Simulation summary

BEEF-vdW run on Na3LiTe2 (P-4m2) finished: elastic-constant Debye temperature T_D = 202.5 K
DSH+SOC run on Ba2AuO2Cl (R-3m, No. 166), +2% biaxial strain in the (11-20) plane, other dimensions held finished: theoretical energy gap = 5.1 eV